DFT results

crystal & symmetry & case & method & result \\
\hline
PdSe & P42/mbc & (210) surface & DFT (r2SCAN) & E_surf 0.72 J m⁻² \\
TiCoPt2 & P4/mmm & - & DFT (r2SCAN) & atomic volume 14.0 Å³/atom \\
NiAsO3 & P-31m & - & derived from the RPA on the spins' coupling (on r2SCAN+U's orbitals) & unsigned energy separation between parallel spin alignment and the most energetically favourable other spin arrangement (RPA) 8 meV per magnetic atom \\
elpasolite Rb2KScF6 & - & - & diffusion Monte Carlo on cohesion (with LDA's fixed nodes, against r2SCAN) & diffusion Monte Carlo correction to the cohesive energy -0.02 eV atom⁻¹ \\